Simulation summary

PBEsol predicts that the band of the Si-H stretch of SiH bonded to three Si (2 modes per cell) at the reacting site after the step SiH2Cl2(g) → SiH2Cl* + Cl* (at two bonded surface atoms (bare Si and bare Si)) on otherwise hydrogen-terminated Si(110) surface (1.3 nm² cell) (remark: not checked against measurements; the product may have lower forms) has an infrared intensity (per cell, field normal to the surface) of 8.6 km/mol.
rev-vdW-DF2 predicts that the band of the torsion of CH3 bonded to N (3 modes per cell) at the reacting site before the step O-Hf(C5H5)(NMe2)2* → O-HfH(C5H5)(NMe2)* + MeN=CH2 (earlier: HfCp(NMe2)3 binds at O-H and loses NMe2 as HNMe2) on OH-terminated α-cristobalite SiO2(101) with 4.9 single Si-OH groups per nm² (1.6 nm² cell) (remark: not checked against measurements; less sure, as it couples to atoms that were held) has an infrared intensity (per cell, field normal to the surface) of 8.4 km/mol.